We ran r2SCAN-D4/SMD//B3LYP-D4 on H₃PO₄-induced Si–O bond scission in Si(OSiH₃)₂(CH₃)–OSiH₃ (low-k OSG cluster model) in water (3 extra explicit H2O, [etchant] = 1 M, associative pathway) (remark: this method missed its lab check) and found that its Gibbs free energy of the reactant complex relative to the separated reactants at 25 °C is 24.2 kJ/mol, its Gibbs free energy of the intermediate (adduct) relative to the separated reactants at 25 °C is 84.5 kJ/mol, its free-energy change from the separated reactants to the second transition state (Si–O bond scission accompanied by hydrogen transfer) at 25 °C is 83.4 kJ/mol and its free energy of the product complex with respect to the isolated reactants at 25 °C is 16.6 kJ/mol.
We ran rev-vdW-DF2//r2SCAN+rVV10 on SiMe2(NMe2)2 adsorbed on diamond(100)-(2×1), with one H on each dimer atom (molecular adsorption, coverage 0.99 nm⁻²) (remark: not checked against measurements) and found that its binding energy to the surface (negative if bound) is -0.43 eV.
We ran RPA+rSE@PBEsol//r2SCAN+rVV10 on EtOH adsorbed on α-cristobalite SiO2(101) with 4.9 single silanols per nm² (molecular adsorption, coverage 0.61 nm⁻²) (remark: the same calculation in CCSD(T)-corrected RPA+rSE missed its lab check) and found that its binding energy to the surface (negative if bound) is -0.84 eV.
We ran HSE06 on r2SCAN geometries on an O atom (bonded to 2 In and 1 Ga at 1.88 to 2.14 Å) in amorphous InGaO_x (In/Ga = 2/1) (pristine structure from quench run 2) (remark: such values missed their lab check; a learned potential made the glass) and found that its ¹⁷O quadrupole coupling C_Q (eQV_zz/h) is 6.22 MHz.
When gaseous BH2(OH) (name: hydroxyborane) is calculated with binary-encounter-Bethe (BEB) theory on Hartree-Fock orbitals with an ωB97M-V threshold (remark: not checked against measurements), the peak value of the total electron ionisation cross-section Q_ion is 4.20 Å² and the electron energy at the peak of the ionisation cross section is 83 eV.
We ran transition-state theory on PBE0-D3(BJ) on the gas-phase reaction Nb(OtBu)5 + NH3 → Nb(NH2)(OtBu)4 + tBuOH (remark: not checked against measurements; the saddle lies below the separated products; the barrier from the reactants' complex may be much higher) and found that its log10(k′/s⁻¹), with k′ the pseudo-first-order rate constant at 100 Pa co-reactant and 200 °C is -0.6, its log10(k′/s⁻¹), with k′ the pseudo-first-order rate constant at 100 Pa co-reactant and 300 °C is -0.2 and its log10(k′/s⁻¹), with k′ the pseudo-first-order rate constant at 100 Pa co-reactant and 400 °C is 0.1.
When the aqueous cleavage of the Si-N bond of Si(NH2)3-N(SiH3)2 (a cluster model of silicon nitride) by water (helped by NH4⁺) (3 extra explicit H2O, [etchant] = 1 M, associative pathway) is calculated with PBE0-D3(BJ)/SMD//B3LYP-D4 (remark: this method missed its lab check), the Gibbs free energy of the reactant complex relative to the separated reactants at 25 °C is 6.0 kJ/mol, the activation free energy ΔG‡ from the isolated reactants to TS1 at 25 °C (H transfer with formation of the Si-O bond) is 40.6 kJ/mol, the G(first intermediate, adduct) − G(separated reactants) at 25 °C is -7.0 kJ/mol, the ΔG of TS2 vs. separated reactants (H transfer, 25 °C) is -5.2 kJ/mol, the ΔG(separated reactants → adduct Int2) at 25 °C is -32.8 kJ/mol and the Gibbs free energy of TS3 (Si-O bond formation) relative to the separated reactants at 25 °C is 21.1 kJ/mol.
When Mo(CO) on N-precovered Mo(110) (10.7 N/nm²) (cell cross-section 1.12 nm^2) is calculated with RPBE//rev-vdW-DF2 (remark: the same calculation in rev-vdW-DF2 missed its lab check on clean surfaces; the surface itself rearranges; the layer has a lower arrangement that the search missed), the formation energy ΔE_f with respect to solid molybdenum and gaseous CH₄, H₂O and H₂ is 1.35 eV and the ΔΔE_ads vs. clean surface (positive = weaker binding) is -0.80 eV.
When a Hf atom (bonded to 5 O at 1.99 to 2.09 Å; 3.5 Å into the amorphous HfO2 from the electrode's outer plane) in a stack of TiN(001)/a-HfO₂/TiN(001) stack with 5.2 extra O atoms per nm² is calculated with PBEsol ΔSCF on r2SCAN geometries (remark: atoms' shifts narrowly missed their lab check; one small model of the interface; the stack has a lower, rebuilt form; the oxide's binding energies are probably too high), the ΔBE (Hf 4f, Fermi-referenced solid minus vacuum-referenced HfF₄ gas) is -8.75 eV.
When Cu on Al's site in α-Al2O3 in R-3c (charge 0, spin 1, about C3 symmetry, nucleus: O with 3 Al at 1.86 to 1.97 Å and 1 Cu at 2.00 Å, 2.0 Å from the atom with the most spin, mean of 3 alike) is calculated with hybrid DFT (HSE06), the integrated p spin density inside the atomic PAW sphere is 0.127 electrons.
When the reaction CH₂CHCHCHO* + O* → CH₂CHCHCO* + OH* on the Rh(111) surface is calculated with rev-vdW-DF2, the C-H separation at the saddle point for the dissociating bond is 1.45 angstrom, the TS H···O distance (bond formation) is 1.36 angstrom, the ν_imag of the transition state (magnitude, slab frozen) is 1590 cm-1, the net QTAIM charge on the adsorbate in the transition state is -1.03 e and the zero-point energy correction to the forward activation energy is -0.17 eV.
When the Al adatom on Al-terminated Cmmm Al2Ti(001) (ideal cleavage, energetically preferred termination, b > a) is calculated with RPBE (remark: the same calculation in r2SCAN missed its lab check on pure metals' adatoms; this ideal face wouldn't be stable in equilibrium), the migration energy E_m for motion along [100] is 0.51 eV, the E_TS − E(lowest metastable state) on the migration path along [100] is 0.07 eV and the E_m⊥, migration barrier perpendicular to the [100] direction is 0.93 eV.